{"compound": "ordered Sn0.5Ge0.25Si0.25", "space_group": "P-6m2, #187", "system": "substitutional In on the Si site, 1 in 8", "method": "DFT (r2SCAN)", "cell length a [angstrom]": 4.296, "length of lattice vector c [angstrom]": 14.21, "average nearest-neighbor distance at the 4-coordinate dopant site [angstrom]": 2.701, "volumetric strain based on volume per atom [%]": 1.556}